Relaxed structures from a DFT study of these cases:
- a 2-atom Re cluster on Cu(111)
- a single Re adatom on Cu(111)
- a 3-atom Re cluster on Cu(111)
- a 4-atom Re cluster on Cu(111)
- a 5-atom Re cluster on Cu(111)
- a 6-atom Re cluster on Cu(111)

They can include metastable forms and reference structures, such as a clean host or a free molecule. Learned potentials proposed many of the starting structures, and made any amorphous part.

A slab (Cu64Re, net moment 4.8 μB), relaxed in r2SCAN+rVV10 with the first 32 atoms held:
65
Lattice="10.0709 0 0 5.0354 8.7217 0 0 0 24.7" pbc="T T F"
Cu 1.259 0.727 2
Cu 3.777 0.727 2
Cu 6.294 0.727 2
Cu 8.812 0.727 2
Cu 2.518 2.907 2
Cu 5.035 2.907 2
Cu 7.553 2.907 2
Cu 10.071 2.907 2
Cu 3.777 5.088 2
Cu 6.294 5.088 2
Cu 8.812 5.088 2
Cu 11.33 5.088 2
Cu 5.035 7.268 2
Cu 7.553 7.268 2
Cu 10.071 7.268 2
Cu 12.589 7.268 2
Cu 2.518 1.454 4.056
Cu 5.035 1.454 4.056
Cu 7.553 1.454 4.056
Cu 10.071 1.454 4.056
Cu 3.777 3.634 4.056
Cu 6.294 3.634 4.056
Cu 8.812 3.634 4.056
Cu 11.33 3.634 4.056
Cu 5.035 5.814 4.056
Cu 7.553 5.814 4.056
Cu 10.071 5.814 4.056
Cu 12.589 5.814 4.056
Cu 6.294 7.995 4.056
Cu 8.812 7.995 4.056
Cu 11.33 7.995 4.056
Cu 13.848 7.995 4.056
Cu 0.013 0.01 6.1
Cu 2.519 0.009 6.1
Cu 5.04 0.003 6.083
Cu 7.561 0.003 6.084
Cu 1.266 2.186 6.079
Cu 3.787 2.183 6.078
Cu 6.301 2.186 6.084
Cu 8.815 2.182 6.076
Cu 2.524 4.365 6.079
Cu 5.037 4.367 6.099
Cu 7.567 4.367 6.1
Cu 10.079 4.364 6.079
Cu 3.783 6.54 6.099
Cu 6.302 6.546 6.09
Cu 8.82 6.539 6.1
Cu 11.337 6.549 6.078
Cu 3.794 0.724 8.118
Cu 6.302 0.731 8.111
Cu 8.81 0.722 8.117
Cu 2.575 2.889 8.102
Cu 5.057 2.909 8.118
Cu 7.548 2.908 8.117
Cu 10.029 2.884 8.099
Cu 6.305 5.097 8.122
Cu 11.342 5.145 8.103
Cu 5.048 7.273 8.122
Cu 7.56 7.272 8.121
Cu 10.077 7.285 8.118
Cu 12.601 7.285 8.118
Cu 1.269 0.747 8.162
Cu 3.78 5.089 8.157
Cu 8.833 5.086 8.161
Re 11.33 3.631 10.057

A slab (Cu64Re, net moment 4.8 μB), relaxed in r2SCAN+rVV10 with the first 32 atoms held:
65
Lattice="10.0709 0 0 5.0354 8.7217 0 0 0 24.7" pbc="T T F"
Cu 1.259 0.727 2
Cu 3.777 0.727 2
Cu 6.294 0.727 2
Cu 8.812 0.727 2
Cu 2.518 2.907 2
Cu 5.035 2.907 2
Cu 7.553 2.907 2
Cu 10.071 2.907 2
Cu 3.777 5.088 2
Cu 6.294 5.088 2
Cu 8.812 5.088 2
Cu 11.33 5.088 2
Cu 5.035 7.268 2
Cu 7.553 7.268 2
Cu 10.071 7.268 2
Cu 12.589 7.268 2
Cu 2.518 1.454 4.056
Cu 5.035 1.454 4.056
Cu 7.553 1.454 4.056
Cu 10.071 1.454 4.056
Cu 3.777 3.634 4.056
Cu 6.294 3.634 4.056
Cu 8.812 3.634 4.056
Cu 11.33 3.634 4.056
Cu 5.035 5.814 4.056
Cu 7.553 5.814 4.056
Cu 10.071 5.814 4.056
Cu 12.589 5.814 4.056
Cu 6.294 7.995 4.056
Cu 8.812 7.995 4.056
Cu 11.33 7.995 4.056
Cu 13.848 7.995 4.056
Cu 2.522 0.002 6.085
Cu 5.042 0.003 6.085
Cu 7.564 0.008 6.101
Cu 10.072 0.008 6.101
Cu 1.269 2.182 6.078
Cu 3.782 2.185 6.085
Cu 6.296 2.182 6.078
Cu 8.818 2.185 6.08
Cu 5.047 4.367 6.101
Cu 7.56 4.364 6.08
Cu 10.075 4.364 6.08
Cu 12.588 4.366 6.101
Cu 3.782 6.545 6.092
Cu 6.301 6.539 6.1
Cu 8.818 6.548 6.078
Cu 11.334 6.539 6.101
Cu 1.277 0.723 8.119
Cu 3.785 0.732 8.113
Cu 6.293 0.723 8.119
Cu 2.539 2.909 8.119
Cu 5.032 2.909 8.119
Cu 7.514 2.885 8.103
Cu 10.128 2.885 8.102
Cu 3.785 5.096 8.123
Cu 8.821 5.147 8.106
Cu 5.041 7.273 8.123
Cu 7.559 7.286 8.119
Cu 10.082 7.286 8.12
Cu 12.6 7.272 8.123
Cu 8.821 0.744 8.161
Cu 6.314 5.087 8.16
Cu 11.329 5.088 8.161
Re 8.824 3.633 10.062

A slab (Cu64Re, net moment 4.6 μB), relaxed in RPBE with the first 32 atoms held:
65
Lattice="10.3891 0 0 5.1946 8.9972 0 0 0 25.4805" pbc="T T F"
Cu 1.299 0.75 2.063
Cu 3.896 0.75 2.063
Cu 6.493 0.75 2.063
Cu 9.091 0.75 2.063
Cu 2.598 2.999 2.063
Cu 5.194 2.999 2.063
Cu 7.792 2.999 2.063
Cu 10.389 2.999 2.063
Cu 3.896 5.249 2.063
Cu 6.493 5.249 2.063
Cu 9.091 5.249 2.063
Cu 11.688 5.249 2.063
Cu 5.194 7.498 2.063
Cu 7.792 7.498 2.063
Cu 10.389 7.498 2.063
Cu 12.987 7.498 2.063
Cu 2.598 1.5 4.184
Cu 5.194 1.5 4.184
Cu 7.792 1.5 4.184
Cu 10.389 1.5 4.184
Cu 3.896 3.749 4.184
Cu 6.493 3.749 4.184
Cu 9.091 3.749 4.184
Cu 11.688 3.749 4.184
Cu 5.194 5.998 4.184
Cu 7.792 5.998 4.184
Cu 10.389 5.998 4.184
Cu 12.987 5.998 4.184
Cu 6.493 8.248 4.184
Cu 9.091 8.248 4.184
Cu 11.688 8.248 4.184
Cu 14.286 8.248 4.184
Cu 0.007 0.006 6.284
Cu 2.593 0.006 6.284
Cu 5.194 0 6.266
Cu 7.794 0 6.266
Cu 9.091 2.25 6.263
Cu 1.3 2.253 6.266
Cu 3.898 2.25 6.264
Cu 6.494 2.251 6.266
Cu 2.596 4.498 6.266
Cu 5.19 4.502 6.283
Cu 7.801 4.502 6.284
Cu 10.393 4.498 6.266
Cu 3.896 6.742 6.283
Cu 6.495 6.749 6.274
Cu 9.093 6.742 6.284
Cu 11.689 6.749 6.264
Cu 3.908 0.741 8.36
Cu 9.081 0.74 8.359
Cu 1.301 0.764 8.408
Cu 6.495 0.751 8.354
Cu 2.65 2.973 8.36
Cu 5.21 2.996 8.36
Cu 7.779 2.996 8.359
Cu 10.338 2.97 8.357
Cu 3.89 5.245 8.404
Cu 9.103 5.244 8.407
Cu 6.496 5.253 8.366
Cu 11.691 5.306 8.361
Cu 5.2 7.498 8.366
Cu 7.791 7.498 8.366
Cu 10.388 7.512 8.36
Cu 12.992 7.513 8.359
Re 11.682 3.743 10.322

A slab (Cu64Re, net moment 4.3 μB), relaxed in PBEsol with the first 32 atoms held:
65
Lattice="10.08 0 0 5.04 8.7295 0 0 0 24.7222" pbc="T T F"
Cu 1.26 0.728 2.002
Cu 3.78 0.728 2.002
Cu 6.3 0.728 2.002
Cu 8.82 0.728 2.002
Cu 2.52 2.91 2.002
Cu 5.04 2.91 2.002
Cu 7.56 2.91 2.002
Cu 10.08 2.91 2.002
Cu 3.78 5.093 2.002
Cu 6.3 5.093 2.002
Cu 8.82 5.093 2.002
Cu 11.34 5.093 2.002
Cu 5.04 7.275 2.002
Cu 7.56 7.275 2.002
Cu 10.08 7.275 2.002
Cu 12.6 7.275 2.002
Cu 2.52 1.455 4.06
Cu 5.04 1.455 4.06
Cu 7.56 1.455 4.06
Cu 10.08 1.455 4.06
Cu 3.78 3.637 4.06
Cu 6.3 3.637 4.06
Cu 8.82 3.637 4.06
Cu 11.34 3.637 4.06
Cu 5.04 5.819 4.06
Cu 7.56 5.819 4.06
Cu 10.08 5.819 4.06
Cu 12.6 5.819 4.06
Cu 6.3 8.002 4.06
Cu 8.82 8.002 4.06
Cu 11.34 8.002 4.06
Cu 13.861 8.002 4.06
Cu 0.007 0.006 6.106
Cu 2.515 0.006 6.106
Cu 5.039 -0.001 6.087
Cu 7.562 -0.001 6.087
Cu 1.261 2.184 6.085
Cu 3.785 2.181 6.08
Cu 6.301 2.185 6.087
Cu 8.816 2.18 6.078
Cu 2.52 4.365 6.085
Cu 5.034 4.368 6.106
Cu 7.569 4.368 6.106
Cu 10.082 4.365 6.085
Cu 3.78 6.541 6.105
Cu 6.301 6.548 6.094
Cu 8.822 6.54 6.106
Cu 11.341 6.552 6.08
Cu 3.792 0.718 8.121
Cu 6.301 0.728 8.114
Cu 8.809 0.717 8.121
Cu 2.579 2.879 8.109
Cu 5.056 2.907 8.121
Cu 7.545 2.906 8.121
Cu 10.021 2.876 8.104
Cu 6.302 5.097 8.126
Cu 11.343 5.158 8.11
Cu 5.045 7.274 8.126
Cu 7.559 7.274 8.126
Cu 10.078 7.29 8.121
Cu 12.605 7.29 8.121
Cu 1.262 0.745 8.175
Cu 3.77 5.087 8.172
Cu 8.835 5.085 8.174
Re 11.333 3.631 9.993

A slab (Cu64Re2), relaxed in r2SCAN+rVV10 with the first 32 atoms held:
66
Lattice="10.0709 0 0 5.0354 8.7217 0 0 0 24.7" pbc="T T F"
Cu 1.259 0.727 2
Cu 3.777 0.727 2
Cu 6.294 0.727 2
Cu 8.812 0.727 2
Cu 2.518 2.907 2
Cu 5.035 2.907 2
Cu 7.553 2.907 2
Cu 10.071 2.907 2
Cu 3.777 5.088 2
Cu 6.294 5.088 2
Cu 8.812 5.088 2
Cu 11.33 5.088 2
Cu 5.035 7.268 2
Cu 7.553 7.268 2
Cu 10.071 7.268 2
Cu 12.589 7.268 2
Cu 2.518 1.454 4.056
Cu 5.035 1.454 4.056
Cu 7.553 1.454 4.056
Cu 10.071 1.454 4.056
Cu 3.777 3.634 4.056
Cu 6.294 3.634 4.056
Cu 8.812 3.634 4.056
Cu 11.33 3.634 4.056
Cu 5.035 5.814 4.056
Cu 7.553 5.814 4.056
Cu 10.071 5.814 4.056
Cu 12.589 5.814 4.056
Cu 6.294 7.995 4.056
Cu 8.812 7.995 4.056
Cu 11.33 7.995 4.056
Cu 13.848 7.995 4.056
Cu 10.038 4.341 6.032
Cu 2.566 4.355 6.037
Cu 0.019 0.009 6.101
Cu 2.534 0.011 6.099
Cu 5.044 0.027 6.071
Cu 1.281 2.209 6.123
Cu 3.791 2.198 6.102
Cu 6.315 2.181 6.096
Cu 8.826 2.17 6.107
Cu 5.072 4.369 6.076
Cu 7.573 4.369 6.105
Cu 6.303 6.55 6.102
Cu 8.829 6.54 6.097
Cu 11.35 6.571 6.061
Cu 13.842 6.562 6.112
Cu 12.6 8.702 6.136
Cu 11.299 5.016 7.871
Cu 1.271 0.746 8.133
Cu 6.316 0.732 8.141
Cu 8.814 0.708 8.142
Cu 3.779 0.769 8.123
Cu 5.075 2.917 8.13
Cu 7.576 2.913 8.131
Cu 3.886 5.109 8.086
Cu 6.348 5.102 8.129
Cu 5.039 7.287 8.142
Cu 7.557 7.295 8.136
Cu 10.056 7.361 8.082
Cu 2.554 2.936 8.222
Cu 10.065 2.895 8.176
Cu 8.835 5.114 8.221
Cu 12.555 7.189 8.38
Re 12.467 4.847 10.045
Re 10.568 5.943 10.043

A slab (Cu64Re2), relaxed in r2SCAN+rVV10 with the first 32 atoms held:
66
Lattice="10.0709 0 0 5.0354 8.7217 0 0 0 24.7" pbc="T T F"
Cu 1.259 0.727 2
Cu 3.777 0.727 2
Cu 6.294 0.727 2
Cu 8.812 0.727 2
Cu 2.518 2.907 2
Cu 5.035 2.907 2
Cu 7.553 2.907 2
Cu 10.071 2.907 2
Cu 3.777 5.088 2
Cu 6.294 5.088 2
Cu 8.812 5.088 2
Cu 11.33 5.088 2
Cu 5.035 7.268 2
Cu 7.553 7.268 2
Cu 10.071 7.268 2
Cu 12.589 7.268 2
Cu 2.518 1.454 4.056
Cu 5.035 1.454 4.056
Cu 7.553 1.454 4.056
Cu 10.071 1.454 4.056
Cu 3.777 3.634 4.056
Cu 6.294 3.634 4.056
Cu 8.812 3.634 4.056
Cu 11.33 3.634 4.056
Cu 5.035 5.814 4.056
Cu 7.553 5.814 4.056
Cu 10.071 5.814 4.056
Cu 12.589 5.814 4.056
Cu 6.294 7.995 4.056
Cu 8.812 7.995 4.056
Cu 11.33 7.995 4.056
Cu 13.848 7.995 4.056
Cu 6.3 2.215 6.037
Cu 10.026 8.696 6.031
Cu 2.501 0.008 6.104
Cu 10.044 0.01 6.138
Cu 1.263 2.183 6.102
Cu 3.8 2.178 6.126
Cu 8.817 2.155 6.109
Cu 2.522 4.361 6.1
Cu 5.045 4.355 6.104
Cu 7.565 4.382 6.071
Cu 10.07 4.355 6.102
Cu 3.79 6.527 6.071
Cu 6.292 6.55 6.095
Cu 8.816 6.546 6.102
Cu 11.325 6.546 6.096
Cu 12.608 8.717 6.065
Cu 6.191 0.73 7.878
Cu 1.227 0.728 8.141
Cu 2.525 2.899 8.133
Cu 10.073 2.891 8.145
Cu 7.613 2.984 8.07
Cu 3.8 5.057 8.125
Cu 6.31 5.106 8.13
Cu 8.836 5.118 8.128
Cu 11.338 5.068 8.137
Cu 12.649 7.197 8.083
Cu 5.038 7.271 8.14
Cu 7.555 7.274 8.131
Cu 3.74 0.716 8.17
Cu 5.069 2.915 8.232
Cu 10.088 7.265 8.217
Cu 8.712 0.726 8.382
Re 6.691 1.819 10.049
Re 11.681 8.349 10.047

A slab (Cu64Re2), relaxed in RPBE with the first 32 atoms held:
66
Lattice="10.3891 0 0 5.1946 8.9972 0 0 0 25.4805" pbc="T T F"
Cu 1.299 0.75 2.063
Cu 3.896 0.75 2.063
Cu 6.493 0.75 2.063
Cu 9.091 0.75 2.063
Cu 2.598 2.999 2.063
Cu 5.194 2.999 2.063
Cu 7.792 2.999 2.063
Cu 10.389 2.999 2.063
Cu 3.896 5.249 2.063
Cu 6.493 5.249 2.063
Cu 9.091 5.249 2.063
Cu 11.688 5.249 2.063
Cu 5.194 7.498 2.063
Cu 7.792 7.498 2.063
Cu 10.389 7.498 2.063
Cu 12.987 7.498 2.063
Cu 2.598 1.5 4.184
Cu 5.194 1.5 4.184
Cu 7.792 1.5 4.184
Cu 10.389 1.5 4.184
Cu 3.896 3.749 4.184
Cu 6.493 3.749 4.184
Cu 9.091 3.749 4.184
Cu 11.688 3.749 4.184
Cu 5.194 5.998 4.184
Cu 7.792 5.998 4.184
Cu 10.389 5.998 4.184
Cu 12.987 5.998 4.184
Cu 6.493 8.248 4.184
Cu 9.091 8.248 4.184
Cu 11.688 8.248 4.184
Cu 14.286 8.248 4.184
Cu 6.501 2.288 6.218
Cu 10.339 8.971 6.212
Cu 13.014 8.991 6.241
Cu 2.582 0.011 6.295
Cu 10.36 0.013 6.329
Cu 3.924 2.245 6.317
Cu 9.092 2.22 6.298
Cu 1.303 2.251 6.288
Cu 2.603 4.496 6.284
Cu 5.205 4.489 6.291
Cu 7.806 4.519 6.26
Cu 10.389 4.492 6.287
Cu 3.91 6.733 6.259
Cu 6.491 6.76 6.281
Cu 9.098 6.755 6.29
Cu 11.683 6.759 6.288
Cu 6.399 0.748 8.094
Cu 7.854 3.076 8.327
Cu 13.053 7.43 8.335
Cu 1.264 0.75 8.393
Cu 3.864 0.737 8.435
Cu 2.607 2.986 8.381
Cu 10.39 2.976 8.389
Cu 3.922 5.213 8.366
Cu 11.699 5.226 8.377
Cu 6.509 5.27 8.37
Cu 9.119 5.282 8.368
Cu 5.195 7.508 8.388
Cu 7.796 7.505 8.377
Cu 5.233 2.998 8.504
Cu 10.414 7.499 8.494
Cu 8.971 0.751 8.741
Re 6.878 1.835 10.305
Re 12.036 8.651 10.304

A slab (Cu64Re2), relaxed in PBEsol with the first 32 atoms held:
66
Lattice="10.08 0 0 5.04 8.7295 0 0 0 24.7222" pbc="T T F"
Cu 1.26 0.728 2.002
Cu 3.78 0.728 2.002
Cu 6.3 0.728 2.002
Cu 8.82 0.728 2.002
Cu 2.52 2.91 2.002
Cu 5.04 2.91 2.002
Cu 7.56 2.91 2.002
Cu 10.08 2.91 2.002
Cu 3.78 5.093 2.002
Cu 6.3 5.093 2.002
Cu 8.82 5.093 2.002
Cu 11.34 5.093 2.002
Cu 5.04 7.275 2.002
Cu 7.56 7.275 2.002
Cu 10.08 7.275 2.002
Cu 12.6 7.275 2.002
Cu 2.52 1.455 4.06
Cu 5.04 1.455 4.06
Cu 7.56 1.455 4.06
Cu 10.08 1.455 4.06
Cu 3.78 3.637 4.06
Cu 6.3 3.637 4.06
Cu 8.82 3.637 4.06
Cu 11.34 3.637 4.06
Cu 5.04 5.819 4.06
Cu 7.56 5.819 4.06
Cu 10.08 5.819 4.06
Cu 12.6 5.819 4.06
Cu 6.3 8.002 4.06
Cu 8.82 8.002 4.06
Cu 11.34 8.002 4.06
Cu 13.861 8.002 4.06
Cu 6.305 2.224 6.037
Cu 10.03 8.704 6.032
Cu 2.506 0.011 6.118
Cu 1.263 2.183 6.106
Cu 3.803 2.177 6.136
Cu 8.823 2.155 6.116
Cu 2.523 4.363 6.104
Cu 5.047 4.358 6.11
Cu 7.571 4.388 6.078
Cu 10.079 4.359 6.108
Cu 3.794 6.531 6.078
Cu 6.297 6.559 6.102
Cu 8.824 6.553 6.109
Cu 11.333 6.558 6.105
Cu 12.63 8.723 6.059
Cu 10.053 0.013 6.151
Cu 6.216 0.724 7.852
Cu 2.525 2.896 8.142
Cu 10.079 2.887 8.149
Cu 7.617 2.984 8.079
Cu 3.801 5.058 8.129
Cu 6.311 5.111 8.133
Cu 8.842 5.12 8.13
Cu 11.347 5.069 8.14
Cu 12.661 7.204 8.087
Cu 5.039 7.282 8.15
Cu 7.56 7.281 8.139
Cu 1.228 0.727 8.155
Cu 3.757 0.714 8.205
Cu 5.066 2.909 8.245
Cu 10.091 7.269 8.236
Cu 8.708 0.725 8.468
Re 6.652 1.791 10.008
Re 11.653 8.376 10.005

A slab (Cu64Re3, net moment 3.7 μB), relaxed in r2SCAN+rVV10 with the first 32 atoms held:
67
Lattice="10.0709 0 0 5.0354 8.7217 0 0 0 24.7" pbc="T T F"
Cu 1.259 0.727 2
Cu 3.777 0.727 2
Cu 6.294 0.727 2
Cu 8.812 0.727 2
Cu 2.518 2.907 2
Cu 5.035 2.907 2
Cu 7.553 2.907 2
Cu 10.071 2.907 2
Cu 3.777 5.088 2
Cu 6.294 5.088 2
Cu 8.812 5.088 2
Cu 11.33 5.088 2
Cu 5.035 7.268 2
Cu 7.553 7.268 2
Cu 10.071 7.268 2
Cu 12.589 7.268 2
Cu 2.518 1.454 4.056
Cu 5.035 1.454 4.056
Cu 7.553 1.454 4.056
Cu 10.071 1.454 4.056
Cu 3.777 3.634 4.056
Cu 6.294 3.634 4.056
Cu 8.812 3.634 4.056
Cu 11.33 3.634 4.056
Cu 5.035 5.814 4.056
Cu 7.553 5.814 4.056
Cu 10.071 5.814 4.056
Cu 12.589 5.814 4.056
Cu 6.294 7.995 4.056
Cu 8.812 7.995 4.056
Cu 11.33 7.995 4.056
Cu 13.848 7.995 4.056
Cu 2.523 0.032 6.051
Cu 5.017 0.022 6.104
Cu 7.551 0.002 6.108
Cu 3.769 2.161 6.129
Cu 6.302 2.19 6.108
Cu 8.822 2.178 6.108
Cu 11.32 2.215 6.061
Cu 5.02 4.335 6.061
Cu 2.522 4.364 6.105
Cu 7.586 4.375 6.103
Cu 10.063 4.386 6.13
Cu 3.807 6.545 6.13
Cu 6.274 6.531 6.05
Cu 8.841 6.53 6.051
Cu 11.37 6.541 6.061
Cu 5.036 8.695 6.104
Cu 7.559 7.272 7.908
Cu 1.211 0.835 8.036
Cu 6.24 4.993 8.034
Cu 10.196 7.269 8.035
Cu 6.303 0.734 8.149
Cu 8.818 0.732 8.149
Cu 2.514 2.917 8.146
Cu 5.014 2.864 8.137
Cu 7.563 2.912 8.148
Cu 10.052 2.961 8.139
Cu 3.786 5.081 8.146
Cu 11.349 5.1 8.146
Cu 12.653 7.272 8.14
Cu 3.756 0.688 8.347
Cu 8.799 5.141 8.345
Cu 5.096 7.271 8.346
Re 6.889 6.102 10.122
Re 8.911 7.276 10.123
Re 6.882 8.439 10.124

A slab (Cu64Re3, net moment 2.9 μB), relaxed in RPBE with the first 32 atoms held:
67
Lattice="10.3891 0 0 5.1946 8.9972 0 0 0 25.4805" pbc="T T F"
Cu 1.299 0.75 2.063
Cu 3.896 0.75 2.063
Cu 6.493 0.75 2.063
Cu 9.091 0.75 2.063
Cu 2.598 2.999 2.063
Cu 5.194 2.999 2.063
Cu 7.792 2.999 2.063
Cu 10.389 2.999 2.063
Cu 3.896 5.249 2.063
Cu 6.493 5.249 2.063
Cu 9.091 5.249 2.063
Cu 11.688 5.249 2.063
Cu 5.194 7.498 2.063
Cu 7.792 7.498 2.063
Cu 10.389 7.498 2.063
Cu 12.987 7.498 2.063
Cu 2.598 1.5 4.184
Cu 5.194 1.5 4.184
Cu 7.792 1.5 4.184
Cu 10.389 1.5 4.184
Cu 3.896 3.749 4.184
Cu 6.493 3.749 4.184
Cu 9.091 3.749 4.184
Cu 11.688 3.749 4.184
Cu 5.194 5.998 4.184
Cu 7.792 5.998 4.184
Cu 10.389 5.998 4.184
Cu 12.987 5.998 4.184
Cu 6.493 8.248 4.184
Cu 9.091 8.248 4.184
Cu 11.688 8.248 4.184
Cu 14.286 8.248 4.184
Cu 2.595 0.027 6.236
Cu 11.671 2.28 6.248
Cu 5.176 4.469 6.248
Cu 6.47 6.732 6.236
Cu 9.115 6.735 6.236
Cu 11.722 6.746 6.248
Cu 5.168 0.017 6.292
Cu 3.882 2.222 6.315
Cu 9.094 2.245 6.291
Cu 6.494 2.255 6.291
Cu 2.597 4.498 6.289
Cu 7.819 4.513 6.292
Cu 10.372 4.524 6.315
Cu 3.926 6.749 6.315
Cu 5.193 8.966 6.292
Cu 12.981 8.996 6.291
Cu 7.791 7.497 8.149
Cu 1.243 0.857 8.29
Cu 6.427 5.147 8.29
Cu 10.509 7.492 8.29
Cu 6.493 0.75 8.393
Cu 9.089 0.75 8.393
Cu 5.164 2.949 8.381
Cu 2.585 3.004 8.39
Cu 7.791 2.998 8.393
Cu 10.36 3.05 8.381
Cu 3.897 5.236 8.39
Cu 11.697 5.256 8.39
Cu 13.044 7.497 8.381
Cu 3.867 0.705 8.639
Cu 9.066 5.295 8.639
Cu 5.246 7.495 8.639
Re 7.114 6.319 10.398
Re 9.151 7.5 10.398
Re 7.109 8.674 10.398

A slab (Cu64Re3, net moment 2.1 μB), relaxed in PBEsol with the first 32 atoms held:
67
Lattice="10.08 0 0 5.04 8.7295 0 0 0 24.7222" pbc="T T F"
Cu 1.26 0.728 2.002
Cu 3.78 0.728 2.002
Cu 6.3 0.728 2.002
Cu 8.82 0.728 2.002
Cu 2.52 2.91 2.002
Cu 5.04 2.91 2.002
Cu 7.56 2.91 2.002
Cu 10.08 2.91 2.002
Cu 3.78 5.093 2.002
Cu 6.3 5.093 2.002
Cu 8.82 5.093 2.002
Cu 11.34 5.093 2.002
Cu 5.04 7.275 2.002
Cu 7.56 7.275 2.002
Cu 10.08 7.275 2.002
Cu 12.6 7.275 2.002
Cu 2.52 1.455 4.06
Cu 5.04 1.455 4.06
Cu 7.56 1.455 4.06
Cu 10.08 1.455 4.06
Cu 3.78 3.637 4.06
Cu 6.3 3.637 4.06
Cu 8.82 3.637 4.06
Cu 11.34 3.637 4.06
Cu 5.04 5.819 4.06
Cu 7.56 5.819 4.06
Cu 10.08 5.819 4.06
Cu 12.6 5.819 4.06
Cu 6.3 8.002 4.06
Cu 8.82 8.002 4.06
Cu 11.34 8.002 4.06
Cu 13.861 8.002 4.06
Cu 2.521 0.03 6.058
Cu 5.018 0.021 6.109
Cu 7.555 0 6.113
Cu 3.769 2.161 6.135
Cu 6.304 2.19 6.113
Cu 8.826 2.178 6.113
Cu 11.327 2.217 6.066
Cu 5.019 4.336 6.066
Cu 2.522 4.366 6.111
Cu 7.591 4.376 6.108
Cu 10.069 4.388 6.135
Cu 3.807 6.548 6.134
Cu 6.277 6.534 6.058
Cu 8.847 6.534 6.058
Cu 11.379 6.544 6.065
Cu 5.036 8.7 6.109
Cu 7.562 7.276 7.922
Cu 1.206 0.836 8.038
Cu 6.239 4.992 8.038
Cu 10.204 7.272 8.038
Cu 5.014 2.865 8.146
Cu 10.057 2.96 8.146
Cu 12.657 7.276 8.147
Cu 6.304 0.731 8.157
Cu 8.82 0.73 8.157
Cu 2.511 2.917 8.154
Cu 7.564 2.91 8.157
Cu 3.784 5.082 8.154
Cu 11.354 5.102 8.154
Cu 3.759 0.692 8.363
Cu 8.804 5.134 8.362
Cu 5.087 7.274 8.363
Re 6.892 6.111 10.101
Re 8.908 7.278 10.1
Re 6.888 8.44 10.101

A slab (Cu64Re4), relaxed in r2SCAN+rVV10 with the first 32 atoms held:
68
Lattice="10.0709 0 0 5.0354 8.7217 0 0 0 24.7" pbc="T T F"
Cu 1.259 0.727 2
Cu 3.777 0.727 2
Cu 6.294 0.727 2
Cu 8.812 0.727 2
Cu 2.518 2.907 2
Cu 5.035 2.907 2
Cu 7.553 2.907 2
Cu 10.071 2.907 2
Cu 3.777 5.088 2
Cu 6.294 5.088 2
Cu 8.812 5.088 2
Cu 11.33 5.088 2
Cu 5.035 7.268 2
Cu 7.553 7.268 2
Cu 10.071 7.268 2
Cu 12.589 7.268 2
Cu 2.518 1.454 4.056
Cu 5.035 1.454 4.056
Cu 7.553 1.454 4.056
Cu 10.071 1.454 4.056
Cu 3.777 3.634 4.056
Cu 6.294 3.634 4.056
Cu 8.812 3.634 4.056
Cu 11.33 3.634 4.056
Cu 5.035 5.814 4.056
Cu 7.553 5.814 4.056
Cu 10.071 5.814 4.056
Cu 12.589 5.814 4.056
Cu 6.294 7.995 4.056
Cu 8.812 7.995 4.056
Cu 11.33 7.995 4.056
Cu 13.848 7.995 4.056
Cu 5.038 4.344 6.032
Cu 2.519 0.004 6.103
Cu 5.037 0.004 6.117
Cu 7.555 0.004 6.103
Cu 10.072 0.022 6.092
Cu 1.259 2.181 6.104
Cu 3.771 2.18 6.101
Cu 6.303 2.18 6.102
Cu 8.815 2.182 6.105
Cu 7.587 4.348 6.06
Cu 12.558 4.348 6.059
Cu 10.073 4.377 6.134
Cu 8.805 6.541 6.122
Cu 11.34 6.541 6.122
Cu 6.293 6.566 6.06
Cu 13.851 6.567 6.059
Cu 3.74 5.087 7.947
Cu 6.339 5.087 7.949
Cu 5.038 2.848 8.128
Cu 5.038 7.327 8.122
Cu 1.264 0.745 8.151
Cu 3.773 0.712 8.158
Cu 6.304 0.712 8.157
Cu 8.812 0.746 8.15
Cu 2.511 2.886 8.188
Cu 7.566 2.886 8.191
Cu 10.075 2.914 8.151
Cu 8.814 5.088 8.217
Cu 11.337 5.088 8.219
Cu 7.556 7.295 8.196
Cu 10.074 7.263 8.152
Cu 12.591 7.296 8.195
Re 3.866 3.931 10.18
Re 6.198 3.929 10.18
Re 3.869 6.242 10.181
Re 6.2 6.239 10.184

A slab (Cu64Re4, net moment 0.6 μB), relaxed in r2SCAN+rVV10 with the first 32 atoms held:
68
Lattice="10.0709 0 0 5.0354 8.7217 0 0 0 24.7" pbc="T T F"
Cu 1.259 0.727 2
Cu 3.777 0.727 2
Cu 6.294 0.727 2
Cu 8.812 0.727 2
Cu 2.518 2.907 2
Cu 5.035 2.907 2
Cu 7.553 2.907 2
Cu 10.071 2.907 2
Cu 3.777 5.088 2
Cu 6.294 5.088 2
Cu 8.812 5.088 2
Cu 11.33 5.088 2
Cu 5.035 7.268 2
Cu 7.553 7.268 2
Cu 10.071 7.268 2
Cu 12.589 7.268 2
Cu 2.518 1.454 4.056
Cu 5.035 1.454 4.056
Cu 7.553 1.454 4.056
Cu 10.071 1.454 4.056
Cu 3.777 3.634 4.056
Cu 6.294 3.634 4.056
Cu 8.812 3.634 4.056
Cu 11.33 3.634 4.056
Cu 5.035 5.814 4.056
Cu 7.553 5.814 4.056
Cu 10.071 5.814 4.056
Cu 12.589 5.814 4.056
Cu 6.294 7.995 4.056
Cu 8.812 7.995 4.056
Cu 11.33 7.995 4.056
Cu 13.848 7.995 4.056
Cu 6.295 2.208 6.048
Cu 3.806 6.513 6.048
Cu 2.483 0 6.06
Cu 1.263 2.187 6.109
Cu 3.792 2.2 6.099
Cu 8.827 2.159 6.088
Cu 5.048 4.341 6.141
Cu 7.565 4.404 6.053
Cu 10.069 4.367 6.115
Cu 12.589 4.371 6.114
Cu 6.295 6.543 6.115
Cu 8.821 6.566 6.131
Cu 11.302 6.551 6.096
Cu 10.044 8.711 6.057
Cu 12.61 8.713 6.053
Cu 15.089 8.721 6.127
Cu 6.302 0.742 7.931
Cu 3.639 0.734 8.05
Cu 7.637 3.018 7.998
Cu 12.667 7.181 8.008
Cu 1.199 0.733 8.145
Cu 2.51 2.918 8.153
Cu 10.076 2.92 8.156
Cu 3.805 5.059 8.155
Cu 6.316 5.081 8.173
Cu 8.838 5.145 8.157
Cu 11.335 5.117 8.173
Cu 5.032 7.261 8.156
Cu 7.534 7.287 8.152
Cu 8.757 0.735 8.312
Cu 5.043 2.873 8.323
Cu 10.077 7.333 8.335
Re 5.021 0.764 10.081
Re 6.944 2.098 10.16
Re 11.979 8.144 10.156
Re 7.14 0.759 11.987
